First-principles data

Compound, Space group, Case, Functional, Remark, Result
RaCdSbF, P4/nmm, "neutral point defect Cd_Sb, supercell of 32 atoms", HSE06, doubtful, net spin magnetisation per cell 1 Bohr magnetons; largest on-site spin moment 0.166 Bohr magnetons
Ti2Pt2NiCuZn2, P-4m2, "neutral Zn vacancy, 32-atom cell, from the pure elements", AM05, doubtful: it includes the strain energy of another functional's geometry, energy of formation 2.12 eV
Ge4S2SeTe, P2_1/m, "(010) surface plane, 7.8 Å thick layer", PBEsol, -, theoretical band gap 0.57 eV
Mg2Sc2Ir4B, I4/mmm, "(101) surface, 14.0 Å film", r2SCAN, -, DOS near EF (about ±0.2 eV) 0.257 states/eV per atom